r²SCAN run on Ti2VPtC in P4/mmm finished: L* (CIELAB colour) = 77, CIE a* = 1, b* value = 2, chroma C* = 2
r²SCAN run on Y2CoRuSi2 in P-4m2 finished: (ρλ)_max (worst transport axis) = 20.1 ×10⁻¹⁶ Ω m², current spin polarisation P = 8 %
r²SCAN run on Ba2AuZn in P4/mmm finished: Fermi-level DOS projected onto Ba 5d orbitals (per eV per Ba atom) = 1.34, Fermi-level DOS projected onto Au 5d orbitals (per eV per Au atom) = 0.074, Fermi-level DOS projected onto Zn 3d orbitals (per eV per Zn atom) = 0.009
r²SCAN+U run on TlU(AsO4)2 in P-3m1 finished: net magnetization = 0.08 μB/atom